Relaxed structures from a DFT study of the Zn vacancy at the Zn core of the 30° Shockley partial in ZnSe (F-43m)

They can include metastable forms and reference structures, such as a clean host or a free molecule. Learned potentials proposed many of the starting structures, and made any amorphous part.

The defect in the dipole's cell (Se288Zn287, charge -2), relaxed in r2SCAN:
575
Lattice="21.4935 -19.6491 0.9503 20.2659 19.6491 -1.1305 0 0 16.0278" pbc="T T T"
Se 11.007 9.375 -0.528
Zn 27.24 10.255 -0.532
Se 27.238 12.688 -0.492
Se 15.692 6.111 -0.373
Se 22.664 6.127 -0.353
Zn 24.958 6.973 -0.422
Se 17.988 9.384 -0.376
Se 24.935 9.42 -0.442
Zn 13.329 10.183 -0.432
Zn 20.305 10.206 -0.378
Se 13.353 12.657 -0.426
Se 20.313 12.663 -0.357
Zn 15.68 13.463 -0.361
Zn 22.631 13.499 -0.392
Zn 18.009 6.922 -0.341
Se 22.664 15.949 -0.322
Zn 18.067 16.759 -0.272
Se 20.445 2.855 -0.24
Zn 22.75 3.667 -0.238
Zn 20.64 0.405 -0.056
Se 25.27 -0.403 -0.02
Zn 13.701 0.387 -0.028
Se 16.171 -3.691 0.148
Se 23.132 -3.67 0.107
Zn 18.463 -2.861 0.092
Zn 27.549 0.45 0.086
Zn 25.451 -2.847 0.16
Se 13.923 -6.97 0.327
Se 27.866 -6.94 0.262
Zn 30.183 -6.102 0.343
Se 30.199 -3.618 0.263
Zn 11.549 -2.867 0.287
Zn 9.292 -6.151 0.536
Se 9.274 -3.733 0.61
Zn 32.541 -2.899 0.58
Se 37.227 -3.721 0.662
Zn 4.724 -2.852 0.743
Se 32.781 -0.414 0.836
Se 39.685 -0.427 0.801
Se 4.803 -0.401 0.852
Zn 2.537 0.43 0.948
Zn 37.401 0.413 0.852
Zn 9.394 0.279 1.05
Se 37.577 2.863 1.049
Zn 5.121 3.679 1.191
Zn 33.044 3.779 1.188
Zn 30.692 0.615 1.348
Se 33.065 6.204 1.259
Se 9.819 2.761 1.367
Se 30.751 3.01 1.429
Zn 7.518 6.904 1.402
Se 12.167 6.043 1.541
Zn 28.404 7.024 1.451
Se 28.408 9.457 1.457
Zn 26.087 13.508 1.527
Zn 12.178 3.534 1.595
Se 26.122 6.178 1.569
Zn 14.483 6.882 1.618
Se 14.493 9.36 1.578
Se 21.467 9.394 1.622
Zn 16.813 10.181 1.625
Zn 23.776 10.225 1.574
Se 16.836 12.648 1.641
Se 23.773 12.672 1.602
Se 16.961 2.85 1.731
Se 23.915 2.843 1.747
Zn 26.202 3.73 1.748
Se 19.19 6.12 1.667
Zn 21.502 6.937 1.654
Zn 19.159 13.474 1.653
Se 19.208 15.934 1.722
Zn 21.535 16.776 1.696
Zn 19.267 3.66 1.756
Zn 17.16 0.397 1.924
Se 14.887 -0.426 1.976
Se 21.816 -0.407 1.951
Se 24.249 -16.765 2.102
Zn 19.631 -15.945 2.128
Se 19.641 -3.677 2.102
Zn 14.981 -2.87 2.141
Zn 21.95 -2.85 2.107
Se 28.709 -0.304 2.107
Zn 24.15 0.372 2.069
Se 19.701 -13.492 2.203
Se 26.659 -13.502 2.224
Zn 22.025 -12.665 2.187
Se 22.046 -10.21 2.211
Zn 17.415 -9.388 2.247
Zn 24.369 -9.388 2.23
Se 17.391 -6.946 2.228
Se 24.365 -6.933 2.197
Zn 19.699 -6.122 2.184
Zn 26.685 -6.096 2.249
Se 26.652 -3.647 2.171
Zn 28.947 -2.723 2.187
Zn 15.113 -12.648 2.286
Se 29.018 -10.259 2.322
Se 15.106 -10.213 2.323
Zn 12.752 -6.138 2.333
Se 12.708 -3.717 2.285
Zn 31.336 -9.433 2.409
Se 31.35 -6.953 2.362
Zn 10.458 -9.392 2.474
Se 10.449 -6.966 2.523
Zn 33.678 -6.169 2.52
Se 33.725 -3.695 2.588
Zn 8.136 -2.827 2.624
Se 5.828 -3.709 2.73
Zn 36.068 -2.901 2.667
Se 36.224 -0.434 2.838
Zn 40.851 0.418 2.815
Se 1.374 -0.412 2.943
Zn 6.015 0.368 2.863
Zn 33.963 0.456 2.877
Se 8.225 -0.466 2.976
Zn 36.456 3.71 3.065
Se 6.263 2.842 3.194
Se 34.143 2.888 3.169
Zn 31.894 7.011 3.28
Zn 8.665 3.506 3.384
Zn 29.427 3.794 3.428
Se 8.671 6.033 3.409
Se 29.589 6.224 3.425
Zn 10.989 6.877 3.521
Se 11.003 9.365 3.473
Zn 27.24 10.255 3.476
Se 27.238 12.688 3.516
Se 27.321 2.749 3.613
Se 13.437 2.798 3.638
Se 15.69 6.104 3.63
Zn 24.969 6.967 3.589
Se 17.988 9.381 3.63
Se 24.937 9.418 3.571
Zn 13.324 10.18 3.571
Zn 20.305 10.204 3.628
Se 13.349 12.655 3.576
Zn 15.676 13.462 3.644
Zn 22.631 13.497 3.616
Zn 15.736 3.635 3.708
Zn 22.759 3.663 3.737
Se 22.669 6.128 3.654
Zn 18.007 6.917 3.662
Se 20.313 12.662 3.65
Se 22.665 15.948 3.688
Zn 18.064 16.758 3.733
Se 20.449 2.853 3.768
Se 11.446 -0.511 3.862
Se 18.334 -0.415 3.945
Zn 20.632 0.398 3.933
Se 25.45 -0.33 3.97
Zn 13.658 0.322 3.983
Se 20.765 -16.776 4.123
Zn 23.101 -15.946 4.109
Se 23.145 -3.668 4.11
Zn 18.457 -2.862 4.094
Zn 25.437 -2.719 4.133
Se 23.171 -13.487 4.187
Zn 18.559 -12.664 4.215
Zn 25.506 -12.675 4.221
Se 18.571 -10.216 4.244
Se 25.53 -10.212 4.237
Zn 20.886 -9.39 4.214
Se 20.872 -6.941 4.188
Zn 16.216 -6.125 4.232
Zn 23.188 -6.11 4.192
Se 16.161 -3.686 4.152
Se 16.245 -13.494 4.276
Zn 13.939 -9.395 4.335
Zn 27.86 -9.402 4.306
Se 13.918 -6.963 4.33
Se 27.865 -6.935 4.262
Zn 30.18 -6.086 4.34
Se 30.187 -3.614 4.251
Zn 11.567 -2.846 4.326
Se 11.628 -10.206 4.459
Zn 9.288 -6.136 4.547
Se 9.274 -3.725 4.608
Zn 32.513 -2.896 4.586
Se 37.225 -3.722 4.665
Zn 4.724 -2.854 4.754
Se 32.736 -0.405 4.842
Se 39.681 -0.428 4.806
Se 4.803 -0.403 4.875
Zn 37.396 0.411 4.854
Zn 2.538 0.427 4.96
Se 37.576 2.861 5.056
Zn 5.109 3.682 5.183
Zn 33.032 3.774 5.189
Se 33.06 6.2 5.265
Zn 30.649 0.647 5.397
Se 9.9 2.767 5.441
Se 30.724 3.025 5.401
Zn 7.512 6.916 5.377
Zn 28.402 7.01 5.435
Zn 26.214 3.668 5.526
Se 12.185 6.087 5.546
Se 28.407 9.446 5.465
Zn 26.094 13.514 5.533
Zn 12.21 3.605 5.592
Se 26.13 6.141 5.58
Zn 14.503 6.901 5.621
Se 14.498 9.374 5.583
Se 21.468 9.395 5.63
Zn 16.819 10.188 5.63
Zn 23.778 10.228 5.581
Se 16.837 12.653 5.647
Se 23.778 12.677 5.611
Se 23.915 2.85 5.747
Se 16.956 2.85 5.735
Se 19.189 6.121 5.673
Zn 21.501 6.937 5.653
Zn 19.16 13.476 5.658
Se 19.205 15.935 5.727
Zn 21.532 16.777 5.702
Zn 10.279 0.279 5.771
Zn 24.127 0.371 5.822
Zn 19.264 3.66 5.753
Zn 17.161 0.399 5.935
Se 14.889 -0.43 5.994
Se 21.804 -0.411 5.952
Se 24.243 -16.766 6.11
Zn 19.63 -15.947 6.134
Se 19.637 -3.68 6.105
Zn 21.946 -2.856 6.084
Se 28.744 -0.474 6.052
Se 19.7 -13.495 6.211
Se 26.655 -13.5 6.225
Zn 22.024 -12.668 6.195
Se 22.044 -10.214 6.218
Zn 24.367 -9.395 6.236
Se 17.388 -6.948 6.232
Se 24.361 -6.941 6.203
Zn 19.696 -6.124 6.185
Zn 26.679 -6.107 6.249
Se 26.659 -3.664 6.152
Zn 14.99 -2.87 6.158
Zn 15.108 -12.65 6.29
Se 29.016 -10.254 6.318
Se 15.103 -10.215 6.328
Zn 17.412 -9.39 6.251
Zn 12.754 -6.154 6.346
Se 12.72 -3.733 6.303
Zn 29.002 -2.851 6.265
Zn 31.338 -9.439 6.411
Se 31.349 -6.958 6.362
Zn 10.456 -9.401 6.477
Se 10.448 -6.974 6.527
Zn 33.676 -6.173 6.524
Se 33.725 -3.697 6.585
Zn 8.167 -2.859 6.644
Se 5.844 -3.699 6.738
Zn 36.069 -2.902 6.671
Se 36.216 -0.435 6.843
Zn 40.844 0.418 6.82
Se 1.366 -0.412 6.95
Se 8.215 -0.438 6.904
Zn 5.983 0.442 6.872
Zn 33.95 0.446 6.856
Zn 36.45 3.707 7.068
Se 6.274 2.884 7.191
Se 34.134 2.878 7.169
Zn 31.893 7.009 7.283
Zn 8.674 3.623 7.371
Zn 29.533 3.795 7.42
Se 8.665 6.103 7.403
Se 29.581 6.219 7.432
Zn 11.001 6.887 7.535
Se 11.006 9.374 7.483
Zn 27.24 10.25 7.479
Se 27.238 12.684 7.523
Se 13.448 2.829 7.644
Se 27.316 2.874 7.64
Se 15.692 6.111 7.64
Zn 24.969 6.956 7.578
Se 17.988 9.384 7.637
Se 24.938 9.408 7.576
Zn 13.327 10.183 7.58
Zn 20.305 10.205 7.634
Se 13.351 12.657 7.582
Zn 22.63 13.498 7.623
Zn 15.756 3.646 7.721
Zn 22.753 3.669 7.723
Se 22.668 6.128 7.661
Zn 18.008 6.922 7.669
Se 20.312 12.663 7.657
Zn 15.679 13.463 7.651
Se 22.664 15.948 7.692
Zn 18.066 16.759 7.74
Se 20.448 2.856 7.774
Se 11.455 -0.466 7.941
Zn 20.634 0.405 7.931
Zn 27.515 0.438 7.9
Se 18.342 -0.416 7.952
Se 25.246 -0.418 7.951
Zn 13.701 0.388 7.985
Se 20.764 -16.777 8.13
Zn 23.101 -15.947 8.119
Se 23.13 -3.676 8.111
Zn 18.462 -2.863 8.099
Zn 25.454 -2.86 8.119
Se 23.172 -13.489 8.195
Zn 18.555 -12.667 8.221
Zn 25.509 -12.683 8.23
Se 25.529 -10.22 8.245
Zn 20.882 -9.394 8.22
Se 20.865 -6.945 8.194
Zn 16.219 -6.132 8.238
Zn 23.181 -6.124 8.193
Se 16.17 -3.693 8.162
Se 16.24 -13.497 8.282
Se 18.566 -10.219 8.25
Zn 13.938 -9.403 8.342
Zn 27.862 -9.425 8.316
Se 13.921 -6.972 8.341
Se 27.863 -6.953 8.268
Se 30.22 -3.675 8.301
Zn 11.549 -2.868 8.301
Zn 30.19 -6.148 8.363
Se 11.624 -10.21 8.466
Zn 9.292 -6.153 8.55
Se 9.274 -3.735 8.624
Zn 32.546 -2.924 8.597
Se 37.225 -3.721 8.671
Zn 4.724 -2.853 8.757
Se 39.678 -0.427 8.813
Se 4.803 -0.402 8.866
Se 32.76 -0.428 8.859
Zn 37.393 0.411 8.858
Zn 2.538 0.429 8.961
Zn 9.394 0.278 9.064
Se 37.572 2.861 9.06
Zn 5.121 3.677 9.205
Zn 33.051 3.772 9.193
Zn 30.692 0.634 9.339
Se 33.056 6.196 9.27
Se 9.818 2.761 9.382
Se 30.733 3.009 9.423
Zn 7.518 6.899 9.416
Zn 28.41 7.013 9.449
Se 28.407 9.445 9.472
Zn 26.086 13.506 9.54
Zn 12.177 3.534 9.609
Zn 26.177 3.699 9.638
Se 12.166 6.043 9.555
Se 26.13 6.149 9.59
Zn 14.482 6.882 9.63
Se 14.491 9.36 9.59
Se 21.466 9.393 9.636
Zn 16.812 10.181 9.637
Zn 23.777 10.221 9.585
Se 23.773 12.669 9.616
Se 16.961 2.849 9.745
Se 19.189 6.121 9.68
Zn 21.499 6.937 9.661
Se 16.836 12.648 9.653
Zn 19.158 13.474 9.665
Se 19.207 15.934 9.734
Zn 21.534 16.777 9.709
Se 23.902 2.854 9.759
Zn 19.266 3.662 9.762
Zn 17.16 0.397 9.937
Zn 24.091 0.404 9.931
Se 14.887 -0.427 9.991
Se 21.796 -0.416 9.962
Se 28.696 -0.42 10.014
Se 24.249 -16.766 10.116
Zn 19.628 -15.947 10.14
Se 19.638 -3.681 10.115
Zn 21.946 -2.866 10.098
Se 19.698 -13.495 10.217
Se 26.658 -13.504 10.238
Zn 22.022 -12.669 10.2
Se 22.042 -10.214 10.224
Zn 24.365 -9.399 10.242
Se 17.387 -6.95 10.242
Se 24.357 -6.942 10.209
Zn 19.695 -6.127 10.194
Se 26.641 -3.676 10.17
Zn 14.98 -2.871 10.154
Zn 28.964 -2.885 10.23
Zn 15.107 -12.653 10.297
Se 29.017 -10.265 10.336
Se 15.102 -10.218 10.336
Zn 17.411 -9.392 10.259
Zn 12.751 -6.14 10.345
Zn 26.681 -6.137 10.255
Se 12.708 -3.72 10.299
Zn 31.339 -9.452 10.428
Se 31.357 -6.973 10.388
Zn 10.456 -9.397 10.485
Se 10.447 -6.971 10.537
Zn 33.685 -6.183 10.536
Se 33.737 -3.706 10.604
Zn 8.135 -2.828 10.638
Se 5.828 -3.711 10.744
Zn 36.08 -2.905 10.682
Zn 40.85 0.418 10.824
Se 36.224 -0.436 10.852
Zn 6.015 0.368 10.877
Zn 33.966 0.453 10.879
Se 8.224 -0.468 10.99
Se 1.373 -0.412 10.955
Zn 36.458 3.709 11.076
Se 6.263 2.841 11.209
Se 34.138 2.883 11.18
Zn 31.9 7.011 11.293
Zn 8.665 3.505 11.398
Se 8.671 6.032 11.424
Se 29.586 6.218 11.444
Zn 29.548 3.799 11.454
Zn 10.99 6.872 11.538
Se 11.005 9.36 11.494
Zn 27.24 10.25 11.488
Se 27.237 12.683 11.529
Se 15.689 6.103 11.644
Zn 24.964 6.96 11.599
Se 17.986 9.382 11.643
Se 24.937 9.408 11.582
Zn 13.326 10.175 11.587
Zn 20.303 10.204 11.641
Se 13.354 12.65 11.594
Zn 22.629 13.498 11.628
Se 13.437 2.798 11.652
Se 27.326 2.883 11.677
Zn 15.735 3.635 11.722
Se 22.666 6.128 11.67
Zn 18.004 6.919 11.675
Se 20.312 12.662 11.663
Zn 15.681 13.459 11.658
Se 22.664 15.948 11.7
Zn 18.069 16.758 11.747
Se 20.445 2.854 11.783
Zn 22.743 3.674 11.758
Se 11.446 -0.512 11.876
Se 18.336 -0.416 11.961
Se 25.25 -0.42 11.979
Zn 13.658 0.322 11.997
Zn 20.628 0.404 11.953
Zn 27.504 0.458 11.986
Se 20.765 -16.776 12.134
Zn 23.101 -15.947 12.122
Se 23.127 -3.678 12.124
Zn 18.456 -2.863 12.109
Se 23.17 -13.488 12.201
Zn 18.557 -12.666 12.229
Zn 25.505 -12.678 12.235
Zn 20.884 -9.395 12.229
Se 20.866 -6.945 12.202
Zn 16.215 -6.127 12.246
Zn 23.183 -6.13 12.206
Se 16.162 -3.687 12.166
Zn 25.444 -2.873 12.157
Se 16.241 -13.496 12.289
Se 18.568 -10.218 12.258
Se 25.528 -10.213 12.252
Zn 13.938 -9.397 12.349
Zn 27.861 -9.414 12.322
Se 13.917 -6.965 12.344
Se 27.864 -6.941 12.279
Se 30.204 -3.631 12.283
Zn 11.566 -2.847 12.34
Zn 30.187 -6.123 12.365
Se 11.625 -10.209 12.472
Zn 9.287 -6.138 12.56
Se 9.273 -3.727 12.622
Zn 32.548 -2.915 12.605
Se 37.23 -3.724 12.681
Zn 4.723 -2.854 12.767
Se 39.686 -0.428 12.818
Se 4.803 -0.403 12.889
Se 32.766 -0.421 12.87
Zn 37.404 0.413 12.865
Zn 2.537 0.428 12.973
Se 37.577 2.863 13.067
Zn 5.109 3.683 13.197
Zn 33.062 3.782 13.209
Se 33.06 6.204 13.281
Zn 30.724 0.658 13.417
Zn 7.512 6.916 13.392
Se 9.9 2.767 13.455
Se 30.744 3.028 13.451
Zn 28.41 7.012 13.468
Se 28.407 9.444 13.479
Zn 26.093 13.514 13.545
Zn 12.211 3.603 13.607
Se 12.186 6.085 13.562
Se 26.129 6.151 13.599
Zn 14.504 6.9 13.637
Se 14.499 9.373 13.6
Se 21.466 9.395 13.642
Zn 16.819 10.187 13.645
Zn 23.775 10.231 13.591
Se 23.777 12.678 13.621
Se 16.955 2.85 13.748
Zn 26.179 3.702 13.702
Se 19.185 6.121 13.687
Zn 21.495 6.938 13.673
Se 16.839 12.652 13.662
Zn 19.161 13.476 13.673
Se 19.206 15.935 13.743
Zn 21.532 16.778 13.716
Zn 10.279 0.278 13.784
Se 23.903 2.855 13.773
Zn 19.26 3.663 13.775
Se 14.889 -0.43 14.008
Se 21.803 -0.414 13.972
Se 28.704 -0.392 14.021
Zn 17.161 0.399 13.953
Zn 24.101 0.408 13.991
Se 24.243 -16.765 14.123
Zn 19.633 -15.945 14.147
Se 19.638 -3.679 14.121
Zn 21.946 -2.863 14.12
Se 19.701 -13.493 14.224
Se 26.655 -13.499 14.24
Zn 22.025 -12.668 14.209
Se 22.045 -10.212 14.232
Se 17.388 -6.947 14.247
Se 24.36 -6.938 14.22
Zn 19.696 -6.125 14.203
Se 26.645 -3.666 14.187
Zn 14.99 -2.87 14.173
Zn 28.969 -2.867 14.245
Zn 15.111 -12.648 14.306
Se 29.016 -10.252 14.336
Se 15.103 -10.213 14.342
Zn 17.413 -9.389 14.266
Zn 24.368 -9.396 14.252
Zn 26.683 -6.129 14.273
Se 12.72 -3.733 14.316
Zn 31.339 -9.441 14.431
Se 31.352 -6.957 14.388
Zn 12.754 -6.154 14.361
Zn 10.457 -9.4 14.494
Se 10.447 -6.975 14.54
Zn 33.684 -6.179 14.542
Se 33.734 -3.703 14.608
Zn 8.166 -2.858 14.657
Zn 36.079 -2.905 14.688
Se 5.843 -3.699 14.751
Zn 40.846 0.42 14.834
Se 8.215 -0.438 14.918
Se 36.238 -0.437 14.856
Zn 5.982 0.443 14.885
Zn 33.986 0.458 14.894
Se 1.367 -0.411 14.964
Zn 36.463 3.713 15.085
Se 6.274 2.885 15.205
Se 34.148 2.888 15.189
Zn 31.896 7.013 15.308
Zn 8.674 3.624 15.385
Se 8.666 6.104 15.418
Zn 29.539 3.802 15.498
Se 29.585 6.225 15.457
Zn 11.002 6.888 15.551
Se 13.448 2.828 15.658
Se 27.324 2.883 15.706
Zn 15.756 3.646 15.737
Se 11.455 -0.465 15.954
Se 18.345 -0.415 15.967
Se 20.765 -16.775 16.143
Zn 23.102 -15.945 16.132
Se 23.174 -13.486 16.209
Zn 18.56 -12.663 16.236
Zn 25.511 -12.679 16.245
Zn 20.885 -9.391 16.236
Se 20.869 -6.941 16.209
Zn 23.184 -6.119 16.218
Se 16.245 -13.492 16.296
Se 18.57 -10.215 16.265
Se 25.532 -10.214 16.261
Zn 27.864 -9.415 16.334
Zn 16.22 -6.13 16.255
Zn 13.94 -9.4 16.359
Se 11.626 -10.206 16.482
